DFT results

| formula | case | theory | remark | log10 of the pseudo-first-order rate constant in s⁻¹ per free site, from the gas at 1 Torr and 150 °C | log10 of the pseudo-first-order rate constant in s⁻¹ per free site, from the gas at 1 Torr and 250 °C | log10 of the pseudo-first-order rate constant in s⁻¹ per free site, from the gas at 1 Torr and 350 °C | log10 of the kinetic constant in s⁻¹ for the adsorbed molecule passing over the barrier at 150 °C | log10 of the kinetic constant in s⁻¹ for the adsorbed molecule passing over the barrier at 250 °C | log10 of the kinetic constant in s⁻¹ for the adsorbed molecule passing over the barrier at 350 °C |
|---|---|---|---|---|---|---|---|---|---|
| low-cristobalite SiO$_2$(101) with 4.9 F per nm² | ligand transfer F* + HBr → Br* + HF, which hands Br to a top Si atom (originally bonded to 3 O and 1 F), cell area 1.63 nm² | transition-state theory on HSE06-D3(BJ)//r2SCAN+rVV10 | r2SCAN+rVV10 missed its lab check on barriers | -16.7 | -13.0 | -10.5 | -10.3 | -6.2 | -3.4 |